Simulation summary

A surface Ga atom (bonded to 3 N, and to Cl of the adsorbate; 1.7 Å below the adsorbate-free surface's top heavy atom) beside reacted SiMe3Cl (split into C3H10OSi (with OH from the slab, with no bond to the surface) and Cl (on Ga)) on GaN(10-10), with one OH on each top Ga and one H on each top N (coverage 1.01 per nm²) was studied in PBEsol ΔSCF on r²SCAN+rVV10 geometries (remark: its lab check passed, but had no case like this; other products may be lower), where its Ga 2p3/2 CLS relative to the substrate component equals 0.46 eV.
Within HSE06, the (Sn(C)–Be(C)) defect complex in C in #227 (charge +1, spin 1/2, about Cs symmetry, nucleus: Be with 6 C at 1.67 to 1.85 Å and 1 Sn at 2.08 Å, part of the defect, 3.55 Å from the atom with the most spin) is found to have a ⁹Be hyperfine tensor principal value of least absolute size of -0.82 MHz, an intermediate-magnitude principal ⁹Be hyperfine value of 1.67 MHz and a principal ⁹Be hyperfine coupling largest in magnitude of 2.20 MHz.
A B atom (in BBr2; bonded to 2 Br, and to O of the surface) of the adsorbed product of the step O-H* + BBr3 → O-BBr2* + HBr on OH-terminated α-cristobalite SiO2(101) bearing 4.9 single Si–OH groups per square nanometer (adsorption density 0.61 nm⁻²) was studied in r²SCAN ΔSCF on r²SCAN+rVV10 geometries (remark: its lab check passed, but had no case like this; the product may have lower forms), where its B 1s binding energy (referenced to the vacuum level of the adsorbate-free surface, calibrated to one measured line) equals 198.84 eV.
the dissociation of adsorbed MoF5 into adsorbed MoF4 and F on the Cl-covered, Si-terminated Mo3Si(110) surface (7.4 Cl nm⁻²) (A = 1.35 nm²) was studied in harmonic transition-state theory on rev-vdW-DF2 (remark: this method missed its lab check on clean surfaces' barriers; the layer rearranges into a higher form than its reference, and a lower one may exist; it may split as it lands; the saddle has no imaginary mode on a rigid slab; may be too fast, as any rise to the separated fragments isn't counted), where its log10 of the forward rate constant in s⁻¹ at 200 °C equals 7.3, its log10 of the forward rate constant in s⁻¹ at 300 °C equals 8.3 and its log10 of the forward rate constant in s⁻¹ at 400 °C equals 9.1.